Relaxed structures from a DFT study of these cases, among others:
- the reaction 1/2 Cl2(g) → Cl(surface) on initially bare Cu(110), after adsorbing 1.4 Cl per nm²
- the reaction Cl(g) → Cl(surface) on initially bare Cu(110), after adsorbing 1.4 Cl per nm²
- the reaction HCl(g) → Cl(surface) + 1/2 H2(g) on initially bare Cu(110), after adsorbing 1.4 Cl per nm²
- the removal of one surface atom as Cu(g) on initially bare Cu(110), after adsorbing 1.4 Cl per nm²
- the removal of one surface atom as CuCl(g) on initially bare Cu(110), after adsorbing 1.4 Cl per nm²
- the removal of one surface atom as Cu(g) on bare Cu(110)
- the reaction 1/2 Cl2(g) → Cl(surface) on initially bare Cu(110), after adsorbing 2.8 Cl per nm²
- the reaction Cl(g) → Cl(surface) on initially bare Cu(110), after adsorbing 2.8 Cl per nm²

They can include metastable forms and reference structures, such as a clean host or a free molecule. Learned potentials proposed many of the starting structures, and made any amorphous part.

The surface at one coverage (ClCu64), relaxed in r2SCAN+rVV10 with the first 24 atoms held:
65
Lattice="10.07 0 0 0 7.1206 0 0 0 28" pbc="T T F"
Cu 1.259 1.78 2
Cu 3.776 1.78 2
Cu 6.294 1.78 2
Cu 8.811 1.78 2
Cu 1.259 5.34 2
Cu 3.776 5.34 2
Cu 6.294 5.34 2
Cu 8.811 5.34 2
Cu 0 0 3.259
Cu 2.518 0 3.259
Cu 5.035 0 3.259
Cu 7.552 0 3.259
Cu 0 3.56 3.259
Cu 2.518 3.56 3.259
Cu 5.035 3.56 3.259
Cu 7.552 3.56 3.259
Cu 1.259 1.78 4.517
Cu 3.776 1.78 4.517
Cu 6.294 1.78 4.517
Cu 8.811 1.78 4.517
Cu 1.259 5.34 4.517
Cu 3.776 5.34 4.517
Cu 6.294 5.34 4.517
Cu 8.811 5.34 4.517
Cu 0.002 0 5.774
Cu 2.515 0 5.774
Cu 5.035 0 5.766
Cu 7.551 0 5.766
Cu 2.518 3.56 5.78
Cu 5.032 3.56 5.771
Cu 7.555 3.56 5.771
Cu 10.069 3.56 5.78
Cu 1.258 1.789 7.032
Cu 3.775 1.784 7.028
Cu 6.293 1.779 7.031
Cu 8.811 1.784 7.028
Cu 1.258 5.331 7.032
Cu 3.775 5.337 7.029
Cu 6.293 5.342 7.031
Cu 8.811 5.337 7.028
Cu 2.52 0 8.268
Cu 5.032 0 8.263
Cu 7.552 0 8.263
Cu 10.064 0 8.268
Cu 2.52 3.56 8.314
Cu 5.036 3.56 8.268
Cu 7.548 3.56 8.268
Cu 10.065 3.56 8.314
Cu 1.256 1.777 9.55
Cu 3.776 1.789 9.576
Cu 6.292 1.774 9.573
Cu 8.807 1.789 9.576
Cu 1.256 5.343 9.55
Cu 3.776 5.331 9.576
Cu 6.291 5.347 9.573
Cu 8.807 5.331 9.576
Cu 2.518 0 10.701
Cu 5.03 0 10.709
Cu 7.552 0 10.709
Cu 10.065 0 10.7
Cu 5.045 3.56 10.708
Cu 7.537 3.56 10.708
Cu 2.54 3.56 10.813
Cu 10.042 3.56 10.813
Cl 1.256 3.559 12.647

The surface at one coverage (Cl2Cu64), relaxed in r2SCAN+rVV10 with the first 24 atoms held:
66
Lattice="10.07 0 0 0 7.1206 0 0 0 28" pbc="T T F"
Cu 1.259 1.78 2
Cu 3.776 1.78 2
Cu 6.294 1.78 2
Cu 8.811 1.78 2
Cu 1.259 5.34 2
Cu 3.776 5.34 2
Cu 6.294 5.34 2
Cu 8.811 5.34 2
Cu 0 0 3.259
Cu 2.518 0 3.259
Cu 5.035 0 3.259
Cu 7.552 0 3.259
Cu 0 3.56 3.259
Cu 2.518 3.56 3.259
Cu 5.035 3.56 3.259
Cu 7.552 3.56 3.259
Cu 1.259 1.78 4.517
Cu 3.776 1.78 4.517
Cu 6.294 1.78 4.517
Cu 8.811 1.78 4.517
Cu 1.259 5.34 4.517
Cu 3.776 5.34 4.517
Cu 6.294 5.34 4.517
Cu 8.811 5.34 4.517
Cu 0.003 0 5.769
Cu 2.516 0 5.776
Cu 5.038 0 5.781
Cu 7.546 0 5.774
Cu 2.524 3.56 5.774
Cu 5.032 3.56 5.781
Cu 7.554 3.56 5.776
Cu 10.066 3.56 5.769
Cu 1.26 1.775 7.024
Cu 3.777 1.774 7.025
Cu 6.293 1.786 7.025
Cu 8.809 1.785 7.024
Cu 1.26 5.346 7.024
Cu 3.777 5.347 7.025
Cu 6.293 5.334 7.025
Cu 8.809 5.335 7.024
Cu 2.516 0 8.305
Cu 5.033 0 8.304
Cu 7.558 0 8.264
Cu 10.066 0 8.26
Cu 0.003 3.56 8.26
Cu 2.511 3.56 8.264
Cu 5.035 3.56 8.304
Cu 7.553 3.56 8.305
Cu 3.773 1.793 9.539
Cu 6.294 1.768 9.539
Cu 3.773 5.328 9.539
Cu 6.294 5.353 9.539
Cu 1.256 1.765 9.562
Cu 8.812 1.795 9.562
Cu 8.812 5.325 9.562
Cu 1.256 5.356 9.562
Cu 7.566 0 10.689
Cu 10.054 0 10.696
Cu 0.013 3.56 10.695
Cu 2.501 3.56 10.688
Cu 2.494 0 10.8
Cu 5.062 0 10.785
Cu 5.005 3.56 10.785
Cu 7.573 3.56 10.8
Cl 3.797 0.002 12.614
Cl 6.27 3.559 12.614

The surface at one coverage (Cl4Cu64), relaxed in r2SCAN+rVV10 with the first 24 atoms held:
68
Lattice="10.07 0 0 0 7.1206 0 0 0 28" pbc="T T F"
Cu 1.259 1.78 2
Cu 3.776 1.78 2
Cu 6.294 1.78 2
Cu 8.811 1.78 2
Cu 1.259 5.34 2
Cu 3.776 5.34 2
Cu 6.294 5.34 2
Cu 8.811 5.34 2
Cu 0 0 3.259
Cu 2.518 0 3.259
Cu 5.035 0 3.259
Cu 7.552 0 3.259
Cu 0 3.56 3.259
Cu 2.518 3.56 3.259
Cu 5.035 3.56 3.259
Cu 7.552 3.56 3.259
Cu 1.259 1.78 4.517
Cu 3.776 1.78 4.517
Cu 6.294 1.78 4.517
Cu 8.811 1.78 4.517
Cu 1.259 5.34 4.517
Cu 3.776 5.34 4.517
Cu 6.294 5.34 4.517
Cu 8.811 5.34 4.517
Cu 2.525 0 5.78
Cu 5.028 0 5.78
Cu 7.56 0 5.78
Cu 10.063 0 5.78
Cu 0.007 3.56 5.78
Cu 2.51 3.56 5.78
Cu 5.042 3.56 5.78
Cu 7.545 3.56 5.78
Cu 1.259 1.778 7.019
Cu 3.776 1.782 7.019
Cu 6.294 1.778 7.019
Cu 8.811 1.782 7.019
Cu 1.259 5.343 7.018
Cu 3.776 5.338 7.018
Cu 6.294 5.342 7.018
Cu 8.811 5.338 7.018
Cu 0.005 0.001 8.296
Cu 2.513 0.001 8.297
Cu 5.04 0.001 8.297
Cu 7.548 0.001 8.296
Cu 2.522 3.559 8.297
Cu 5.03 3.559 8.297
Cu 7.557 3.558 8.297
Cu 10.066 3.559 8.296
Cu 1.259 1.808 9.526
Cu 3.776 1.752 9.526
Cu 6.294 1.808 9.526
Cu 8.812 1.752 9.526
Cu 1.259 5.312 9.521
Cu 6.294 5.312 9.522
Cu 3.777 5.369 9.522
Cu 8.811 5.368 9.521
Cu 0.008 3.561 10.769
Cu 2.51 3.562 10.769
Cu 5.043 3.562 10.769
Cu 7.544 3.561 10.77
Cu 2.526 7.12 10.77
Cu 5.027 7.119 10.77
Cu 7.561 7.119 10.768
Cu 10.062 7.119 10.769
Cl 3.776 3.563 12.587
Cl 8.812 3.637 12.586
Cl 1.258 7.066 12.587
Cl 6.296 7.113 12.586

The surface at one coverage (Cl4Cu64), relaxed in r2SCAN+rVV10 with the first 24 atoms held:
68
Lattice="10.07 0 0 0 7.1206 0 0 0 28" pbc="T T F"
Cu 1.259 1.78 2
Cu 3.776 1.78 2
Cu 6.294 1.78 2
Cu 8.811 1.78 2
Cu 1.259 5.34 2
Cu 3.776 5.34 2
Cu 6.294 5.34 2
Cu 8.811 5.34 2
Cu 0 0 3.259
Cu 2.518 0 3.259
Cu 5.035 0 3.259
Cu 7.552 0 3.259
Cu 0 3.56 3.259
Cu 2.518 3.56 3.259
Cu 5.035 3.56 3.259
Cu 7.552 3.56 3.259
Cu 1.259 1.78 4.517
Cu 3.776 1.78 4.517
Cu 6.294 1.78 4.517
Cu 8.811 1.78 4.517
Cu 1.259 5.34 4.517
Cu 3.776 5.34 4.517
Cu 6.294 5.34 4.517
Cu 8.811 5.34 4.517
Cu 2.525 0 5.779
Cu 5.028 0 5.779
Cu 7.56 0 5.779
Cu 10.063 0 5.779
Cu 0.007 3.56 5.78
Cu 2.51 3.56 5.779
Cu 5.042 3.56 5.779
Cu 7.545 3.56 5.779
Cu 1.259 1.778 7.019
Cu 3.776 1.782 7.019
Cu 6.294 1.778 7.019
Cu 8.811 1.782 7.019
Cu 1.259 5.343 7.017
Cu 3.776 5.338 7.017
Cu 6.294 5.343 7.017
Cu 8.811 5.338 7.017
Cu 0.005 0 8.296
Cu 2.513 0 8.296
Cu 5.04 0 8.296
Cu 7.548 0 8.296
Cu 2.522 3.56 8.296
Cu 5.03 3.56 8.296
Cu 7.557 3.56 8.296
Cu 10.065 3.56 8.296
Cu 1.259 1.808 9.524
Cu 3.776 1.753 9.524
Cu 6.294 1.808 9.524
Cu 8.811 1.752 9.524
Cu 1.259 5.312 9.523
Cu 6.294 5.312 9.522
Cu 3.776 5.369 9.522
Cu 8.811 5.369 9.523
Cu 0.008 3.562 10.769
Cu 2.509 3.562 10.769
Cu 5.043 3.562 10.769
Cu 7.544 3.562 10.769
Cu 2.525 7.119 10.769
Cu 5.027 7.118 10.769
Cu 7.561 7.119 10.769
Cu 10.062 7.119 10.769
Cl 1.258 0.013 12.587
Cl 6.294 0 12.587
Cl 8.812 3.544 12.586
Cl 3.776 3.563 12.587

The surface at one coverage (Cl6Cu64), relaxed in r2SCAN+rVV10 with the first 24 atoms held:
70
Lattice="10.07 0 0 0 7.1206 0 0 0 28" pbc="T T F"
Cu 1.259 1.78 2
Cu 3.776 1.78 2
Cu 6.294 1.78 2
Cu 8.811 1.78 2
Cu 1.259 5.34 2
Cu 3.776 5.34 2
Cu 6.294 5.34 2
Cu 8.811 5.34 2
Cu 0 0 3.259
Cu 2.518 0 3.259
Cu 5.035 0 3.259
Cu 7.552 0 3.259
Cu 0 3.56 3.259
Cu 2.518 3.56 3.259
Cu 5.035 3.56 3.259
Cu 7.552 3.56 3.259
Cu 1.259 1.78 4.517
Cu 3.776 1.78 4.517
Cu 6.294 1.78 4.517
Cu 8.811 1.78 4.517
Cu 1.259 5.34 4.517
Cu 3.776 5.34 4.517
Cu 6.294 5.34 4.517
Cu 8.811 5.34 4.517
Cu 0.001 0 5.777
Cu 2.516 0 5.777
Cu 5.033 -0.001 5.775
Cu 7.554 0.001 5.775
Cu 0.001 3.56 5.777
Cu 2.516 3.56 5.777
Cu 5.033 3.561 5.775
Cu 7.554 3.56 5.775
Cu 1.259 1.78 7.015
Cu 3.781 1.78 7.018
Cu 6.293 1.78 7.007
Cu 8.805 1.78 7.022
Cu 1.258 5.34 7.015
Cu 3.781 5.34 7.021
Cu 6.294 5.34 7.007
Cu 8.805 5.34 7.018
Cu 7.541 0.001 8.292
Cu 10.058 0.002 8.293
Cu 2.527 3.562 8.292
Cu 5.044 3.561 8.292
Cu 7.541 3.559 8.292
Cu 10.058 3.559 8.293
Cu 2.527 7.119 8.292
Cu 5.044 7.12 8.292
Cu 1.258 1.78 9.505
Cu 3.762 1.78 9.514
Cu 6.293 1.78 9.513
Cu 8.821 1.78 9.524
Cu 1.256 5.341 9.505
Cu 3.765 5.34 9.524
Cu 6.292 5.34 9.513
Cu 8.823 5.34 9.515
Cu 2.505 0.005 10.78
Cu 5.029 0.008 10.785
Cu 0.009 3.566 10.784
Cu 2.506 3.556 10.782
Cu 5.03 3.552 10.785
Cu 7.554 3.567 10.784
Cu 0.008 7.116 10.784
Cu 7.553 7.112 10.784
Cl 8.14 1.779 12.146
Cl 4.459 5.34 12.149
Cl 4.55 1.78 12.187
Cl 8.051 5.34 12.183
Cl 1.261 0.001 12.601
Cl 1.261 3.559 12.601

The surface at one coverage (Cl8Cu64), relaxed in r2SCAN+rVV10 with the first 24 atoms held:
72
Lattice="10.07 0 0 0 7.1206 0 0 0 28" pbc="T T F"
Cu 1.259 1.78 2
Cu 3.776 1.78 2
Cu 6.294 1.78 2
Cu 8.811 1.78 2
Cu 1.259 5.34 2
Cu 3.776 5.34 2
Cu 6.294 5.34 2
Cu 8.811 5.34 2
Cu 0 0 3.259
Cu 2.518 0 3.259
Cu 5.035 0 3.259
Cu 7.552 0 3.259
Cu 0 3.56 3.259
Cu 2.518 3.56 3.259
Cu 5.035 3.56 3.259
Cu 7.552 3.56 3.259
Cu 1.259 1.78 4.517
Cu 3.776 1.78 4.517
Cu 6.294 1.78 4.517
Cu 8.811 1.78 4.517
Cu 1.259 5.34 4.517
Cu 3.776 5.34 4.517
Cu 6.294 5.34 4.517
Cu 8.811 5.34 4.517
Cu 0.001 7.118 5.748
Cu 7.548 0.001 5.753
Cu 2.52 3.56 5.788
Cu 5.038 3.563 5.78
Cu 7.55 3.56 5.77
Cu 10.068 3.563 5.765
Cu 2.523 7.119 5.782
Cu 5.035 7.117 5.782
Cu 1.263 1.791 7.015
Cu 3.778 1.781 7.025
Cu 6.288 1.797 7.043
Cu 8.808 1.782 7.019
Cu 1.268 5.33 7.04
Cu 3.776 5.334 7.029
Cu 8.805 5.342 7.012
Cu 6.291 5.327 7.052
Cu 0.022 0.006 8.208
Cu 7.525 0.01 8.232
Cu 2.531 0.005 8.308
Cu 2.525 3.552 8.342
Cu 5.013 3.552 8.327
Cu 7.568 3.556 8.316
Cu 10.061 3.564 8.274
Cu 5.026 7.118 8.311
Cu 1.26 1.754 9.518
Cu 6.286 1.77 9.521
Cu 8.847 1.753 9.524
Cu 3.762 5.339 9.547
Cu 6.282 5.338 9.534
Cu 1.272 5.379 9.495
Cu 8.801 5.389 9.485
Cu 3.75 1.762 9.563
Cu 10.066 3.593 10.706
Cu 7.627 3.55 10.827
Cu 5.003 7.091 10.847
Cu 2.49 0.108 10.903
Cu 4.91 3.562 10.89
Cl 8.81 0.008 11.037
Cu 2.468 3.348 10.951
Cl 6.259 1.762 11.819
Cl 1.281 5.341 11.769
Cu 0.402 1.45 11.857
Cl 6.358 5.261 11.863
Cl 9.019 3.265 12.679
Cl 3.847 6.961 12.831
Cl 3.676 3.51 12.951
Cu 2.488 1.704 13.155
Cl 0.739 0.741 13.992

The surface at one coverage (Cl12Cu64, net moment 0.5 μB), relaxed in r2SCAN+rVV10 with the first 24 atoms held:
76
Lattice="10.07 0 0 0 7.1206 0 0 0 28" pbc="T T F"
Cu 1.259 1.78 2
Cu 3.776 1.78 2
Cu 6.294 1.78 2
Cu 8.811 1.78 2
Cu 1.259 5.34 2
Cu 3.776 5.34 2
Cu 6.294 5.34 2
Cu 8.811 5.34 2
Cu 0 0 3.259
Cu 2.518 0 3.259
Cu 5.035 0 3.259
Cu 7.552 0 3.259
Cu 0 3.56 3.259
Cu 2.518 3.56 3.259
Cu 5.035 3.56 3.259
Cu 7.552 3.56 3.259
Cu 1.259 1.78 4.517
Cu 3.776 1.78 4.517
Cu 6.294 1.78 4.517
Cu 8.811 1.78 4.517
Cu 1.259 5.34 4.517
Cu 3.776 5.34 4.517
Cu 6.294 5.34 4.517
Cu 8.811 5.34 4.517
Cu 0.005 0 5.77
Cu 2.514 0 5.772
Cu 5.032 0 5.78
Cu 7.555 0 5.779
Cu 0.005 3.56 5.77
Cu 2.514 3.56 5.773
Cu 5.032 3.56 5.779
Cu 7.555 3.56 5.778
Cu 1.26 1.78 7.012
Cu 6.293 1.779 7.009
Cu 8.812 1.78 7.044
Cu 1.26 5.34 7.012
Cu 6.293 5.341 7.009
Cu 8.812 5.341 7.044
Cu 3.776 1.78 7.051
Cu 3.776 5.341 7.051
Cu 0.004 0 8.291
Cu 2.52 0 8.296
Cu 5.031 0 8.263
Cu 7.557 0 8.263
Cu 0.004 3.56 8.289
Cu 2.518 3.56 8.299
Cu 5.028 3.56 8.258
Cu 7.556 3.56 8.258
Cu 1.265 1.781 9.547
Cu 3.825 1.78 9.533
Cu 8.775 1.781 9.512
Cu 1.265 5.34 9.547
Cu 3.825 5.34 9.533
Cu 8.775 5.34 9.512
Cl 6.285 3.56 10.141
Cl 6.29 0 10.154
Cu 0.022 0 10.804
Cu 2.494 0 10.812
Cu 0.033 3.56 10.803
Cu 2.502 3.56 10.819
Cl 3.708 1.767 11.888
Cl 8.857 1.799 11.855
Cl 8.856 5.322 11.855
Cl 3.708 5.354 11.888
Cu 1.255 1.762 12.275
Cu 1.256 5.359 12.275
Cl 1.105 0 13.845
Cl 1.305 3.56 13.813
Cl 6.18 3.56 13.765
Cl 6.908 7.12 14.178
Cu 7.52 2.216 14.803
Cu 7.52 4.903 14.802
Cu 9.129 7.12 14.77
Cu 9.696 3.56 15.24
Cl 9.017 1.753 16.385
Cl 9.016 5.367 16.385
